Computed values

| crystal | space group | method | shear elastic modulus [GPa] | modulus of elasticity [GPa] |
|---|---|---|---|---|
| SnInAg₂Nd₂ | P3m1 | r2SCAN+rVV10 | 31 | 82 |
| SrAlGe | P-6m2 | r2SCAN+rVV10 | 41 | 97 |
| Ni₂CaLiAs₂ | P3̄m1 | r²SCAN | 49 | 123 |
| Hf₄AlN₃ | P6₃/mmc | GGA-PBEsol | 132 | 327 |
| Ir₂Zr₃Ho | Fd3̄m | r²SCAN | 31 | 86 |
| Au₂NaSb₂ | C2/m | r2SCAN+rVV10 | 17 | 46 |
| Rh₄Ru₅ | I4/mmm | GGA-PBEsol | 205 | 508 |
| K₂N₂O₅ | P1 | r2SCAN+rVV10 | 7 | 18 |
| monoclinic Pt₂LaGe₂ | P2₁/c | r²SCAN | 50 | 135 |
| lithium hafnate (Li₂HfO₃) | C2/c | r2SCAN+rVV10 | 74 | 184 |
| AlHgSbTe | R3m | r2SCAN+rVV10 | 22 | 57 |
| GdVO4 | I41/a | r²SCAN | 61 | 162 |
| Ta₃Li₂N₅ | C2/m | r²SCAN | 173 | 423 |
| Fe₂Cs₃Cl₉ | P3̄m1 | r2SCAN+U+rVV10 | 13 | 32 |
| NiNb₃Si₃ | C2/m | GGA-PBEsol | 104 | 267 |
| CdCu₂SiTeS₃ | Cm | r2SCAN+rVV10 | 27 | 73 |
| Pr3Re2O9 | P-1 | r²SCAN | 68 | 176 |
| RhCoCa₃O₆ | C2/c | r2SCAN+U | 57 | 148 |
| Hf4Zr6Ga3Sb3 | P-62m | GGA-PBEsol | 63 | 162 |
| VAlCa₂O₅ | Ima2 | r²SCAN | 76 | 195 |
| GaCdSbS | Pmn2₁ | r2SCAN+rVV10 | 25 | 65 |
| Ni₇Mn₃ | C2/m | r²SCAN | 90 | 232 |
| Cu₂GeSe₂S | Cc | r2SCAN+rVV10 | 32 | 83 |
| dithallium tritelluride (Tl₂Te₃) | C2/c | r²SCAN | 9 | 23 |